Simulation summary

PET-OMAD-S (machine-learned potential) predicts that Ti4C [I41/amd, no. 141] has an elastic constant C44 of 44.97 GPa and a Poisson's ratio (Hill) of 0.315.
HSE06+D3(BJ) gives ZrS2 [R-3m, no. 166] (at p = 2 GPa) a lowest zone-center optical phonon frequency (negative if imaginary) of 179.4 cm⁻¹.
HSE gives LaTiO [P4/nmm, no. 129] (remark: without LO-TO splitting) a highest-frequency Γ mode without LO–TO splitting of 388 cm⁻¹.
GGA-PBEsol predicts that B2 PdAl [Pm-3m] (+1.2% biaxial strain in the (001) plane) (remark: doubtful: the k-mesh, or the interpolation on it, may be too coarse) has a strain energy Es of 0.857 meV/atom and a mean in-plane stress σ∥ (positive = tensile) of 1.159 GPa.